[r2SCAN] Ba3N3Rh (#176): formation energy = -0.55 eV/atom
[r2SCAN] CeGeHZn (#156): formation energy = -0.71 eV/atom
[r2SCAN] AuBa6Pd2Pt (#146): formation energy = -0.59 eV/atom
[r²SCAN+rVV10] CsKP2Yb2 (#99): formation energy = -0.96 eV/atom
[r2SCAN] ZrTiSi (I4/mmm): formation energy = -0.83 eV/atom
[r2SCAN] Zr6In2ON (I4/mmm): formation energy = -1.11 eV/atom
[r²SCAN+rVV10] AgPmSrTe3 (#11): formation energy = -1.43 eV/atom
[r2SCAN] LiO6SbTl2 (#146): formation energy = -1.29 eV/atom
[r²SCAN+rVV10] CsNaReS4 (#11): formation energy = -0.87 eV/atom
[r²SCAN+U+rVV10] LiTl3Mn2Cl8 (P-3m1): formation energy = -1.44 eV/atom
[r2SCAN] MgOs3B4 (Cmcm): formation energy = -0.26 eV/atom
[r2SCAN] IrSn8Sr4 (#25): formation energy = -0.48 eV/atom
[r2SCAN] AlHf5 (#65): formation energy = -0.13 eV/atom
[r2SCAN] Ti5WRh4 (P4/mmm): formation energy = -0.67 eV/atom
[r²SCAN+rVV10] BiKTe2 (#166): formation energy = -0.73 eV/atom
[r2SCAN] CaCu10Hf (#47): formation energy = -0.07 eV/atom
[r2SCAN] AuPd8V2 (#12): formation energy = -0.22 eV/atom
[r2SCAN] HfIrPt (#63): formation energy = -0.95 eV/atom
[r2SCAN] BaCu3 (#166): formation energy = -0.03 eV/atom
[r2SCAN] Al4Ce (#139): formation energy = -0.34 eV/atom [experiment: Al4Ce (phase not stated): formation enthalpy = -175.73 kJ/mol, or -0.36426 eV/atom (298 K)]
[r2SCAN] LiYAuGa (F-43m): formation energy = -0.67 eV/atom
[r2SCAN] AsCuOTh (#129): formation energy = -2.11 eV/atom
[r2SCAN] FeGa2Rh4Sc (#123): formation energy = -0.80 eV/atom
[r2SCAN] BiO4Rb2Sb (#5): formation energy = -1.55 eV/atom